Y,Si-codoped polar orthorhombic (Pca2_1) HfO2 with Y on 6.25% and Si on 3.12% of the cation sites and compensating vacancies on 1.56% of the O sites, unstressed, one Hf29Y2SiO63 special quasi-random structure, single-domain, long axis labelled 1, positive 3 along the polarization relative to the fluorite parent phase by r2SCAN meta-GGA (remark: not checked against measurements) -> C44 80 GPa, C55 73 GPa, C66 113 GPa
amorphous phase of InGaZnO4 (270 K/ps quench), O atom (bonded to 2 Ga and 1 Zn; 2.50 Å from the defect) at interstitial H (charge -1; as a hydroxyl; nearest metals Zn at 2.5 Å, In at 2.5 Å, In at 2.7 Å, Zn at 2.7 Å and Zn at 2.8 Å) by LAK on r²SCAN geometries (remark: such values missed their lab check; a learned potential made the glass; the structure isn't a minimum in HSE06; it may ionize in a larger cell; metals trap two of the electrons, and in HSE06 such forms are almost never as stable as charge +1; includes a lasting rearrangement of the glass) -> ¹⁷O quadrupolar coupling constant C_Q 4.82 MHz
gas-phase ion-pair formation e⁻ + Si(OH)2(OMe) → Si(OH)2⁺ + OCH3⁻ + e⁻ by B2GP-PLYP-D3(BJ)//ωB97X-D3(BJ) (remark: not checked against measurements) -> thermochemical onset at 0 K 10.38 eV
electron-attachment-induced fragmentation of vapor-phase OsF5 into OsF4⁻ and neutral F by r²SCAN-D4//ωB97X-D3(BJ) (remark: not checked against measurements) -> thermochemical onset at 0 K -0.25 eV
H_i in a-In-Ga-Zn-O (In:Ga:Zn = 1:1:4), sample #2, 156 atoms by HSE06 (relaxed in HSE06) + transition-state theory with r²SCAN prefactors (remark: a learned potential made the glass; the activation energy is too high, to judge by measurements) -> Ea(D) of the defect (q = +1, 100–400 °C) 1.33 eV, lg(D0 / cm² s⁻¹), charge state +1, Arrhenius fit over 100–400 °C -0.8
H2 adsorbed on Ir(111), with a quarter layer of O in fcc hollows (2×2), coverage 0.98 per nm², reacted: split into 2 × H (on Ir), 1 H-H bond opened by r²SCAN+rVV10 -> minimum H-Ir distance between adsorbate H and surface Ir 1.58 Å
Te-site NH substitutional in a freestanding trigonal-prismatic (2H) MoTe2 monolayer by HSE06 hybrid DFT (remark: may be a broken-symmetry spin state; such sites, shapes and spins missed their lab check) -> total spin moment, charge state -1 1 μ_B
ZrB2 in P6/mmm, Mo migration by the interstitial mechanism by optB86b-vdW on r²SCAN geometries (remark: not checked against measurements; may not be converged with the cell's size) -> dissolution energy of Mo at the rate-limiting saddle point (reference: bulk molybdenum) 13.59 eV
orthorhombic Li4Sr3Sb4 in No. 71, crystal structure from r²SCAN, cell edges a, b, c in order of increasing length by PBEsol + Boltzmann transport with a constant relaxation time (remark: the same calculation in r2SCAN missed its lab check on Hall coefficients for a constant mean free path; without dispersion, so weakly bound layers or chains may lie too far apart; a component's sign depends on the scattering that is assumed; so anisotropic that a polycrystal's value can lie far from the mean) -> ordinary low-field Hall coefficient RH for B ∥ a at 295 K (negative for electrons) 32.8 ×10⁻¹⁰ m³/C, ordinary RH (B ∥ b, B → 0, 295 K) 91.7 ×10⁻¹⁰ m³/C, 295 K low-field ordinary Hall coefficient (B along c, electrons negative, holes positive) 14.2 ×10⁻¹⁰ m³/C, orientation-averaged normal Hall coefficient at 295 K (low field, negative for n-type conduction) 46.3 ×10⁻¹⁰ m³/C
Si2ON2 in Cmc21, Gd on Si's site by r²SCAN with HSE06 band edges + a polaron self-interaction correction (remark: this method missed its lab check on levels) -> zero-phonon energy for electron capture at a centre of charge 0 4.93 eV, E_rel (e⁻ capture at q = 0) 1.27 eV, mean phonon energy Eph for capture of an electron by the 0 charge state 77 meV, classical activation energy for non-radiative electron capture by a centre of charge 0 2.63 eV, emission linewidth at 300 K for electron capture by the 0 charge state 0.78 eV
gaseous Ru(acnac)3, acnac: 4-methylamino-3-penten-2-onato by PBE0-D3(BJ) -> dipole moment of the molecule, μ 2.59 D, HOMO energy level -4.87 eV, computed ε_LUMO − ε_HOMO 3.10 eV, ZPE 1217.0 kJ mol⁻¹, S°_298 771 J/(mol K), harmonic frequency of the strongest IR band 1579 cm-1
m-hafnia, W_Hf center, charge 0, spin 1, about C1 symmetry, nucleus: W with 7 O at 2.02 to 2.19 Å, part of the defect and with the most spin by PBEsol on HSE06 geometries (remark: transition-metal guests' couplings missed their lab check; much of the isotropic part may be the PAW potential's error; the PAW potential made test molecules' isotropic parts too large; the orbital term is left out, and may be large; the isotropic part lacks core polarization) -> A_iso(¹⁸³W) -109 MHz
2H-MoS2 in P63/mmc, Ti on Mo's site, in the growth that favours it most, with chemical potentials relative to the elements of -3.15 eV for Ti and -1.56 eV for Mo by r²SCAN+rVV10 with HSE06 band edges (remark: the defect may not keep this charge in a larger cell; not checked against measurements) -> E_form at the VBM (q = +1) 1.74 eV
Cl substituting for Si at the coincidence interface of Si-terminated CoSi2(111) with Si-terminated 3C-SiC(111), one solute atom per 1.10 nm², matched at 9:13 surface cells, rotated by 13.9°, SiC strained by 1.5% and 1.5% by r2SCAN meta-GGA (remark: this method missed its lab check; an idealized interface, with no sites tried inside the SiC; includes a transfer of charge that parted faces wouldn't have) -> effect of solute on work of separation, per solute atom, Rice-Wang (positive = cohesion-enhancing, negative = embrittling), SiC-side fracture surface carrying the solute -3.01 eV, solute-induced change in the work of separation per unit area, with the solute left on the SiC fracture surface -0.44 J m⁻²
the product complex of the gas-phase ligand exchange SiHCl3 + AlH(CH3)2 → SiH2Cl2 + Al(CH3)2Cl, singlet by PBE0-D3(BJ)//ωB97X-D3(BJ) (remark: not checked against measurements) -> 298 K enthalpy referenced to the isolated reactants -111.7 kJ mol⁻¹
Br–H bond scission in adsorbed HBr on Mo(110) with a Br precoverage of 6.2 × 10^14 cm⁻², slab area 1.12 × 10⁻¹⁴ cm² per cell by rev-vdW-DF2 (remark: not checked against measurements) -> ΔEr (each adsorbed species calculated separately) -2.21 eV